At the MACE-MPA-0 (machine-learned potential) level, the point defect Ag_Au in CrPd9Au2 (P4/mmm) (substituted fraction x = 1/4) (remark: not the ground state) shows a substitution energy of 0.1 eV.